Computed values

At the MACE-MPA-0+D3(BJ) (machine-learned potential) level, BiAlO3 (R3m) shows an energy relative to the R3c phase of 9.02 meV atom⁻¹.
According to MACE-MPA-0 (machine-learned potential), LiO3Ta (Cmcm, orthorhombic) has an energy relative to the R3c phase of 169.6 meV atom⁻¹.
According to LDA (VWN), ilmenite-type GeO3Zn (R-3, rhombohedral) (remark: doubtful: it includes the strain energy of another functional's geometry) has an energy relative to the R3c phase of -54.11 meV atom⁻¹.
At the WC level, T1-phase NaNbO3 (remark: doubtful: it includes the strain energy of another functional's geometry) shows an energy relative to the R3c phase of 8.65 meV atom⁻¹.
At the r2SCAN level, O3RuTi (R-3, rhombohedral) shows an energy relative to the R3c phase of 107.0 meV atom⁻¹.
At the PBEsol level, LiNbO3 (C2/m, monoclinic) (remark: doubtful: it includes the strain energy of another functional's geometry) shows an energy relative to the R3c phase of 51.23 meV atom⁻¹.
At the PBE level, BiFeO3 (R3m) (remark: doubtful: it includes the strain energy of another functional's geometry) shows an energy relative to the R3c phase of 23.93 meV atom⁻¹.